Q: What does r2SCAN with the gap of HSE06, with independent particles give for La₃BiO₆ in Ibca?
A: The highest principal refractive index at 532 nm is 2.18.